Simulation summary

| compound | space group | functional | formation energy [eV/atom] |
|---|---|---|---|
| Ni5Ta | P-62m | BEEF-vdW | -0.21 |
| SnCu2GeP4 | I-4 | HSE06 | 0.01 |